Computed values

Within DFT-PBEsol, NbAu3Ni (C2/c) is found to have a mean density of states in a window of roughly ±0.2 eV centred on E_F of 0.505 states/eV per atom.

Within rev-vdW-DF2, Cr2PdTe6 (P-31m) (+1% strain along [11-20], no Poisson relaxation) is found to have a mean density of states in a window of roughly ±0.2 eV centred on E_F of 0.448 states/eV per atom, a spin polarization near E_F of 34.20 %, a largest atomic spin magnetic moment of 2.704 μ_B, an energy relative to the unstrained structure of 0.537 meV per atom and a tension-positive uniaxial stress of 0.758 GPa.

Within rMS-RPBEl, HgSbZn (P6_3mc) (remark: doubtful) is found to have a mean density of states in a window of roughly ±0.2 eV centred on E_F of 0.442 states/eV per atom.

Within rSCAN, Se2Sn (P6_3/mmc) (remark: doubtful) is found to have a mean density of states in a window of roughly ±0.2 eV centred on E_F of 0.301 states/eV per atom.

Within DFT-PBEsol, L11 AgSbTe2 is found to have a mean density of states in a window of roughly ±0.2 eV centred on E_F of 0.283 states/eV per atom, an average electron speed at the Fermi level of 7.006 10⁵ m/s, a modulus of rigidity (Hill average) of 21.05 GPa, a Young's modulus E in the Hill approximation of 56.69 GPa, a structural energy difference relative to the Amm2 form of -72.36 meV per atom and a Voigt-Reuss-Hill Poisson ratio ν_VRH of 0.346.

Within DFT-r2SCAN, Ge3Se (Cmcm) is found to have a mean density of states in a window of roughly ±0.2 eV centred on E_F of 0.421 states/eV per atom, a modulus of rigidity (Hill average) of 16.81 GPa, a Young's modulus E in the Hill approximation of 45.24 GPa, a Voigt-Reuss-Hill Poisson ratio ν_VRH of 0.345, an aggregate compressional wave velocity V_P of 3.450 km/s and a v_t (polycrystal) of 1.677 km/s.

Within rSCAN, Al5Pt (P-3m1) is found to have a mean density of states in a window of roughly ±0.2 eV centred on E_F of 0.348 states/eV per atom.

Within DFT-PBEsol, B2 RuTi (Pm-3m) (applied [110]–[001] shear of +6.75%) is found to have a mean density of states in a window of roughly ±0.2 eV centred on E_F of 0.257 states/eV per atom, an average electron speed at the Fermi level of 7.223 10⁵ m/s, an energy relative to the unstrained structure of 18.55 meV per atom and a shearing stress of 6.312 GPa.

CaAuAg3 (I4mm) was studied in DFT-PBEsol, where its mean density of states in a window of roughly ±0.2 eV centred on E_F equals 0.387 states/eV per atom.

CuF6Na2Tl (Fm-3m) was studied in DFT-r2SCAN, where its mean density of states in a window of roughly ±0.2 eV centred on E_F equals 0.308 states/eV per atom, its spin polarization near E_F equals -71.71 % and its largest atomic spin magnetic moment equals 0.470 μ_B.

Within mBEEF, Fe3Ni5 (P4/mmm) (at 3 gigapascals) is found to have a mean density of states in a window of roughly ±0.2 eV centred on E_F of 0.590 states/eV per atom, a spin polarization near E_F of -55.19 % and a largest atomic spin magnetic moment of 2.893 μ_B.

Within rVV10, 6R-TaSe2 (R3m) (at 3 GPa) is found to have a mean density of states in a window of roughly ±0.2 eV centred on E_F of 0.627 states/eV per atom.

CrMoP8 (C2) was studied in DFT-r2SCAN, where its mean density of states in a window of roughly ±0.2 eV centred on E_F equals 0.095 states/eV per atom.

Within r²SCAN+SOC, CuNiO2 (R-3m) is found to have a mean density of states in a window of roughly ±0.2 eV centred on E_F of 0.453 states/eV per atom, a largest atomic spin magnetic moment of 1.076 μ_B and a magnitude of the largest atomic orbital magnetic moment of 0.047 μ_B.

Ni3S (C2/m) (at 5 GPa) was studied in SOGGA, where its mean density of states in a window of roughly ±0.2 eV centred on E_F equals 0.899 states/eV per atom.

Within DFT-PBEsol, As2FeHf4Zr2 (Amm2) (under uniaxial strain of -3% in the [010] direction) is found to have a mean density of states in a window of roughly ±0.2 eV centred on E_F of 0.926 states/eV per atom, an energy relative to the unstrained structure of 9.170 meV per atom and a tension-positive uniaxial stress of -5.066 GPa.

C5Si2Ta2Ti (P3m1) (at 15 gigapascals) was studied in DFT-PBEsol, where its mean density of states in a window of roughly ±0.2 eV centred on E_F equals 0.388 states/eV per atom.

Within DFT-HSE06, Al2Mn3PdZr2 (P3m1) (under biaxial strain of -0.8% in the (10-10) plane) is found to have a mean density of states in a window of roughly ±0.2 eV centred on E_F of 0.272 states/eV per atom, a spin polarization near E_F of -6.70 % and a largest atomic spin magnetic moment of 4.064 μ_B.

Within MS-PBEl, CrIr7 (Fm-3m) is found to have a mean density of states in a window of roughly ±0.2 eV centred on E_F of 0.773 states/eV per atom, a spin polarization near E_F of 17.16 % and a largest atomic spin magnetic moment of 2.363 μ_B.

AsC2SeY4 (P2/m) was studied in DFT-HSE06, where its mean density of states in a window of roughly ±0.2 eV centred on E_F equals 0.313 states/eV per atom, its modulus of rigidity (Hill average) equals 56.85 GPa, its Young's modulus E in the Hill approximation equals 143.8 GPa, its Voigt-Reuss-Hill Poisson ratio ν_VRH equals 0.265, its aggregate compressional wave velocity V_P equals 5.674 km/s and its v_t (polycrystal) equals 3.208 km/s.

Within DFT-r2SCAN, AuSb2Si4 (C2/m) is found to have a mean density of states in a window of roughly ±0.2 eV centred on E_F of 0.291 states/eV per atom.

Within MVS, AlMg6Sn (P4/mmm) (ε_biax = +1.5% in the (100) plane, all other strains zero) is found to have a mean density of states in a window of roughly ±0.2 eV centred on E_F of 0.345 states/eV per atom.

AlAuHf2 (I4/mmm) was studied in DFT-r2SCAN, where its mean density of states in a window of roughly ±0.2 eV centred on E_F equals 0.809 states/eV per atom and its average electron speed at the Fermi level equals 4.429 10⁵ m/s.

TeY (P6_3/mmc) (using the ScTe cell parameters) was studied in DFT-PBEsol (remark: doubtful), where its mean density of states in a window of roughly ±0.2 eV centred on E_F equals 0.357 states/eV per atom.

Within PBEsol+SOC, Co2Hf2InIr2Zn (P-4m2) is found to have a mean density of states in a window of roughly ±0.2 eV centred on E_F of 0.391 states/eV per atom, a largest atomic spin magnetic moment of 0.646 μ_B and a magnitude of the largest atomic orbital magnetic moment of 0.019 μ_B.

Within DFT (LDA), C3Cr2Y2 (C2/m) is found to have a mean density of states in a window of roughly ±0.2 eV centred on E_F of 0.669 states/eV per atom.

FeS5TeV2 (Cm) was studied in rVV10, where its mean density of states in a window of roughly ±0.2 eV centred on E_F equals 0.495 states/eV per atom, its spin polarization near E_F equals -51.99 % and its largest atomic spin magnetic moment equals 2.190 μ_B.

V8Cr (I4/mmm) was studied in DFT-PBEsol, where its mean density of states in a window of roughly ±0.2 eV centred on E_F equals 1.580 states/eV per atom, its modulus of rigidity (Hill average) equals 36.79 GPa, its Young's modulus E in the Hill approximation equals 104.1 GPa, its C11 equals 317.8 GPa, its C12 equals 151.2 GPa and its C13 equals 145.6 GPa.

Within DFT-HSE06, PtCoO2 (R-3m) (+2.25% shear strain between [1-100] and [0001]) is found to have a mean density of states in a window of roughly ±0.2 eV centred on E_F of 0.063 states/eV per atom, an energy relative to the unstrained structure of 1.459 meV per atom and a shearing stress of 2.044 GPa.

Within PBEsol+U+SOC, Au2BaMg2 (I4/mmm) is found to have a mean density of states in a window of roughly ±0.2 eV centred on E_F of 0.480 states/eV per atom.

Li8Sn (I4/mmm) was studied in r²SCAN+rVV10, where its mean density of states in a window of roughly ±0.2 eV centred on E_F equals 0.332 states/eV per atom.

L12 AlCu3 was studied in DFT (LDA), where its mean density of states in a window of roughly ±0.2 eV centred on E_F equals 0.287 states/eV per atom and its average electron speed at the Fermi level equals 10.80 10⁵ m/s.